Within r2SCAN+rVV10, O-site S (SO) (site 2 of 4) in Ti3Ba4O10 (space group Fmm2) (1 out of 20) (remark: doubtful: it includes the strain energy of another functional's geometry) is found to have a substitution energy E_sub of 2.28 eV.

Br-site Te (TeBr) in PdRb2I2Br4 (space group I4/mmm) (1 out of 16) was studied in DFT-PBEsol (remark: doubtful), where its substitution energy E_sub equals 1.22 eV.

Within r2SCAN+rVV10, Hg-site Zn (ZnHg) in HgCu2GeS2Se2 (space group Fmm2) (1 out of 4) is found to have a substitution energy E_sub of -1.15 eV.

Pb substituting for In in Pt7In (space group Fm-3m) (1 in 4) was studied in DFT-HSE06, where its substitution energy E_sub equals 1.24 eV.

Within DFT-PBEsol, N-site O (ON) in MoHfN (space group P4/nmm) (1 out of 8) is found to have a substitution energy E_sub of -1.51 eV.

Within DFT-r2SCAN, Ge-site Fe (FeGe) in GaNaGeS4 (space group I-4) (1 out of 4) is found to have a substitution energy E_sub of 1.00 eV.

Sb substituting for P (site 2 of 3) in In6P5As (space group P-4m2) (1 in 10) was studied in DFT-r2SCAN, where its substitution energy E_sub equals 0.58 eV.

Within DFT-HSE06, Sb-site Cd (CdSb) (3-fold site) in Sb4Te3 (space group R-3m) (1 out of 16) (remark: doubtful: it includes the strain energy of another functional's geometry) is found to have a substitution energy E_sub of 0.65 eV.